1. rhombohedral Cr1 O6 Pb2 Ta1 (R3̄): r²SCAN largest atom-resolved magnetic moment 2.37 μ_B, saturation magnetization 0.00 T, E(lowest non-FM order) − E(FM) -22 meV per magnetic atom
2. tetragonal Mg1 Ni1 O2 (P4/mmm): r2SCAN+U largest atom-resolved magnetic moment 1.65 μ_B, saturation magnetization 0.00 T, E(lowest non-FM order) − E(FM) -129 meV per magnetic atom
3. cubic O7 Ru2 Sr2 (Fd3̄m): r²SCAN largest atom-resolved magnetic moment 1.43 μ_B, saturation magnetization 0.01 T, spin polarization ratio at the Fermi energy (absolute value) 61 %, E(lowest non-FM order) − E(FM) -93 meV per magnetic atom
4. Fe5V(PO4)6 (R3): r2SCAN+U largest atom-resolved magnetic moment 4.11 μ_B, saturation magnetization 0.14 T, E(lowest non-FM order) − E(FM) -15 meV per magnetic atom
5. triclinic Ag1 F12 Ta2 (P1̄): r2SCAN+rVV10 (remark: the magnetic order is undecided) largest atom-resolved magnetic moment 0.62 μ_B, saturation magnetization 0.06 T
6. orthorhombic C1 Si1 Y3 (Cmcm): r²SCAN largest atom-resolved magnetic moment 0.14 μ_B, saturation magnetization 0.13 T, spin polarization ratio at the Fermi energy (absolute value) 57 %
7. rhombohedral Fe2 Mn8 V9 (R3̄m): r²SCAN largest atom-resolved magnetic moment 2.72 μ_B, saturation magnetization 0.23 T, spin polarization ratio at the Fermi energy (absolute value) 3 %
8. tetragonal Sb1 V1 W1 (P4/nmm): r²SCAN largest atom-resolved magnetic moment 0.67 μ_B, saturation magnetization 0.00 T, spin polarization ratio at the Fermi energy (absolute value) 0.00 %, E(lowest non-FM order) − E(FM) -7 meV per magnetic atom
9. Ca3VO4 (Cmmm): r2SCAN+U largest atom-resolved magnetic moment 2.29 μ_B, saturation magnetization 0.00 T, E(lowest non-FM order) − E(FM) -61 meV per magnetic atom
10. Gd2Mo3O12 (C2/c): HSE06 (remark: the magnetic order is undecided) largest atom-resolved magnetic moment 6.90 μ_B, saturation magnetization 0.00 T, E(lowest non-FM order) − E(FM) 0.0 meV per magnetic atom
11. trigonal Ba4 Ir2 O9 (P3̄m1): r²SCAN (remark: the magnetic order is undecided) largest atom-resolved magnetic moment 0.80 μ_B, saturation magnetization 0.20 T, spin polarization ratio at the Fermi energy (absolute value) 100 %, E(lowest non-FM order) − E(FM) 2 meV per magnetic atom
12. monoclinic Cu11 Mn1 O16 P3 Si1 (Pm): r²SCAN largest atom-resolved magnetic moment 3.99 μ_B, saturation magnetization 0.00 T, E(lowest non-FM order) − E(FM) -3 meV per magnetic atom